Calculated properties

At the HSE06-D3(BJ)//r2SCAN+rVV10 level, the reaction O-H* + MoOF4 → O-MoF4(OH)* on amorphous HfO2 film surface with an areal OH density of 6.7/nm² (in-plane cell area 1.19 nm²) (remark: not checked against measurements; one patch of a glass that a learned potential made; other bonds change too) shows a reaction energy to the adsorbed products, relative to the separated reactants of -1.14 eV.
At the HSE06 ΔSCF on r2SCAN geometries level, an O atom (neighbours Zn at 1.92 Å (which has 4 O), In at 2.04 Å (6 O), In at 2.06 Å (6 O)) in amorphous In-Ga-Zn oxide (In:Ga:Zn = 5:1:3) (defect-free, quenched sample 4) (remark: not checked against measurements; a learned potential made the glass) shows a XPS chemical shift ΔEb of the O 1s level relative to its mean in the defect-free film of -0.33 eV.
According to B2GP-PLYP-D3(BJ)//ωB97X-D3(BJ), the removal of one chlorine atom from an isolated La(SiH3)Cl2 molecule to leave La(SiH3)Cl (remark: not checked against measurements) has a bond dissociation energy at 0 K of 5.22 eV.
At the HSE06 ΔSCF on r2SCAN+rVV10 geometries level, the bare InP(110) surface shows an EB(P 2p3/2) (interior site ~4 Å deep, E_vac = 0, calibrated to one experimental line) of 133.34 eV.
At the r2SCAN+rVV10//rev-vdW-DF2 level, the reaction AlCpI2* → AlI2* + (Cp)* on Al/Sc-terminated Al3Sc(111) (remark: the same calculation in rev-vdW-DF2 missed its lab check) shows an activation energy (Ea) relative to the adsorbed reactant state of 0.19 eV and an Ea,app (from the gas-phase reactant) of -2.19 eV.
According to r2SCAN, orthorhombic lutetium monosilicide in Cmcm, orthorhombic (with b the longest axis and c the shortest) has a cell length a of 4.135 Å, a lattice parameter b of 10.232 Å and a length of lattice vector c of 3.748 Å. Experiment gives it a = 4.15, c = 3.75 Å (on the paper's own axes).
According to optB88-vdW//rev-vdW-DF2, an adlayer of atomic B on Pt(111) (1.29 nm² cell) (remark: the surface itself rearranges; lies above a mixture of thinner and denser layers in rev-vdW-DF2; may be far too high, as forms that rebuild the surface were set aside) has an adlayer formation energy per adsorbate at 11.7/nm², with gaseous BH3 and H2 as reference states of -1.27 eV and an adlayer formation energy per adsorbate at 16.3/nm², with gaseous BH3 and H2 as reference states of -1.11 eV.
According to ωB97M-V//ωB97X-D3(BJ), the gas-phase dissociation Ta(NtBu)(OH)⁻ → Ta(NtBu) + OH⁻ (remark: not checked against measurements) has an E_diss at 0 K of 4.38 eV.
At the PBE0-D3(BJ)//ωB97X-D3(BJ) level, the gas-phase ion-pair formation e⁻ + Sn(CH2tBu)Cl3 → Sn(CH2tBu)Cl2⁺ + Cl⁻ + e⁻ (remark: not checked against measurements) shows a minimum energy thermochemically required for the reaction at 0 K of 7.51 eV.
According to LDA, wurtzite AlN with Ga on 66.7% of the cation sites (stress-free, one quasi-random Ga32Al16N48 cell) (remark: the same calculation in r2SCAN+rVV10 missed its lab check) has an electromechanical coupling coefficient k_t² of 2.8 %.
According to RPBE//rev-vdW-DF2, the reaction Al(C2H5)3I* → Al(C2H5)2I* + C2H5* on Al-terminated Al3Ta(110) (remark: the saddle is mainly another motion than the bond's breaking) has an activation energy (Ea) relative to the adsorbed reactant state of 0.48 eV.
According to LAK on r2SCAN geometries, an O atom (bonded to 4 Zn; 3.04 Å from the defect) at an O vacancy holding two H (charge +2; as one H on metal and a hydroxyl; the missing O was bonded to 1 In and 3 Zn; nearest metals Zn at 1.9 Å, Zn at 2.2 Å, In at 2.3 Å, Zn at 2.8 Å and Zn at 3.1 Å) in amorphous In-Zn-O with In:Zn = 1:5 (remark: such values missed their lab check; a learned potential made the glass) has a ¹⁷O C_Q of 2.35 MHz.
At the ωB97M-V//r2SCAN+rVV10 level, the reaction N-H* + Hf(OtBu)4 → N-Hf(OtBu)3* + tBuOH (Hf(OtBu)4 = tetrakis(tert-butoxo)hafnium) at a full inhibitor layer of butanal (bound by butanal → C4H8O*; 0.9 per nm²) on a-Si3N4 surface bearing 4.3 NH2 groups and 4.3 NH groups per nm² (in-plane cell area 1.16 nm²) (remark: not checked against measurements; its edge-sharing tetrahedra may be unusually reactive; one patch of a glass that a learned potential made; the separated products may be too high; the slab has a lower form) shows a ΔE_rxn (separated reactants → separated products) of -0.80 eV.
According to rev-vdW-DF2, BMe3 adsorbed on bare Co(0001) (molecularly adsorbed at 1.19 per nm²) (remark: the same calculation in r2SCAN+rVV10 missed its lab check) has an E_slab+ads − E_slab − E_ads,free of -0.57 eV.
At the r2SCAN+rVV10 level, the reaction SiH3* + H* → SiH4(g) (recombinative desorption) at an adatom and the nearest rest atom (N-SiH3 and Ga-H) on otherwise H-covered GaN(0001)-2×2 with N adatoms (1.05 nm² cell) shows a transition-state Bader charge of the reacting Ga atom of 1.60 e, a transition-state Bader charge of the reacting N atom of -1.48 e, a transition-state Bader charge of the reacting H atom of -0.71 e and a transition-state Bader charge of the reacting Si atom of 2.75 e.
According to RPBE//r2SCAN+rVV10, the etch step (*O)SiF3 + HF(g) → *OH + SiF4(g) (HF breaking the last Si-O back bond, with a neighbouring group of the surface as the proton's relay; once the site has reacted with 2 HF) on OH-terminated α-cristobalite SiO2(101) (4.9 single silanols/nm²) (1.63 nm² slab cell) (remark: not checked against measurements) has an adsorption energy of the reactant in the initial state, negative when bound of -0.43 eV, a ΔE_rxn (separated reactants → separated products) of -0.53 eV, a reaction energy from the separated reactants to the separated products, at the best site found of -0.52 eV, a ΔE from separated reactants to adsorbed products, prior to desorption of -0.37 eV and a reaction energy of the product desorption step of -0.16 eV.
At the DD-PBE0 on HSE06 geometries level, a complex of a C dopant on an Al site and a N dopant on an O site in corundum (aluminum oxide) (charge -1, spin 1/2, about C1 symmetry, nucleus: Al with 6 O at 1.75 to 2.12 Å, 3.15 Å from the atom with the most spin) (remark: this charge is never the stable one; the isotropic part lacks core polarization) shows a ²⁷Al Fermi contact coupling A_iso of 16.1 MHz and a ²⁷Al dipolar hyperfine coupling b (A∥ = a_iso + 2b) of 1.36 MHz.
According to a mean-field microkinetic model on r2SCAN+rVV10//rev-vdW-DF2 (worse than guessing on published processes), thermal ALD of Ru on Ru(0001) from Ru(C6H6)(tmm), then O2, then H2 (doses: 10 Pa for 2 s then 100 Pa for 10 s then 100 Pa for 10 s, with 5 s purges, tmm: trimethylenemethane) (remark: this model missed its lab check; the model has no sink for the precursor's carbon, so any that stays limits growth; self-limited growth) has a net per-cycle Ru growth at 200 °C of 2.1 atoms/nm², a net per-cycle Ru growth at 300 °C of 3.9 atoms/nm² and a net per-cycle Ru growth at 400 °C of 3.6 atoms/nm².
At the ωB97M-V/SMD//B3LYP-D4 level, Ga-N bond breaking by H3PO4(aq) in GaN modeled as a Ga(OH)2(H2O)-NHGa(OH)2(H2O) cluster (microsolvated by 3 extra waters, 1 mol/L etchant, metal binds the entering ligand first) (remark: this method missed its lab check; the metal has fewer neighbors than in many solids, so may react far more easily than its film; the metal may hold too few waters; ωB97M-V's barriers on metals are below measured ones; forms with a further bridge, which can be much lower, were left out) shows a gas-phase electronic energy component of the Gibbs free energy of activation at 25 °C of 77.1 kJ/mol, a ΔΔG‡_solv (continuum model, 25 °C) of 4.3 kJ/mol, a ZPE part of the Gibbs barrier (25 °C) of -10.3 kJ/mol, a thermal enthalpy contribution to the Gibbs free energy of activation at 25 °C of 0.5 kJ/mol and an entropic barrier −TΔS‡ at 25 °C of -2.1 kJ/mol.
At the r2SCAN on PBEsol geometries level, substitutional Co on the Cu site at the 1/2⟨110⟩ edge dislocation in cubic copper in Fm-3m, cubic (b = 1/2⟨110⟩, ξ ∥ ⟨112⟩, (111) glide plane, defect repeated periodically every 8.7 Å along the line) (remark: this method missed its lab check; only the best place tried, as it's hardly bound or is repelled) shows a defect–dislocation interaction energy, with attraction counted as positive of -0.10 eV.
At the r2SCAN with semicore states level, an O atom (bonded to 4 In at 2.12 to 2.27 Å) in amorphous In-Ga-O with In:Ga = 3:1 (defect-free, melt-quenched sample 4) (remark: such values missed their lab check; a learned potential made the glass) shows a ¹⁷O C_Q of 2.20 MHz.
At the r2SCAN+rVV10 level, the reaction Ru(EtCp)2 → Ru(EtCp)* + EtCp* (Ru(EtCp)2 = bis(ethylcyclopentadienyl)ruthenium) on Mo(110) (clean surface) (in-plane cell area 1.12 nm²) (remark: this method missed its lab check on barriers; a higher saddle may lie on the way; crowded by its periodic images; the adsorbed molecule has a nearly broken bond) shows an activation barrier relative to the adsorbed state of 0.92 eV.
According to RPBE on r2SCAN+rVV10 geometries, a zero-bias MIM junction of FE Hf0.5Zr0.5O2(001) (Pca2_1) with Mo(110) on both sides (8 cation planes thick, ordered alloy, bcc Mo strained to fit the film, abrupt single-domain model, polarization counted from cubic fluorite, polarized from bottom to top, with one O vacancy between cation planes 3 and 4 from the bottom, on a site that is fourfold in the bulk, one per 79 Å², neutral cell) (remark: not checked against measurements) has an energy of vacancy formation (uncorrected, O2 reservoir at 0 K) of 5.59 eV.
According to transition-state theory on PBEsol, a single Cu adatom on two layers of pseudomorphic Ti on Ta(110) (remark: not checked against measurements; the added element's arrangement is assumed) has a rate constant k_hop(25 °C) per path, easiest direction of 1.1e+08 s⁻¹, a rate constant k_hop(100 °C) per path, easiest direction of 7.6e+08 s⁻¹, a rate constant k_hop(250 °C) per path, easiest direction of 7.1e+09 s⁻¹ and a rate constant k_hop(400 °C) per path, easiest direction of 2.4e+10 s⁻¹.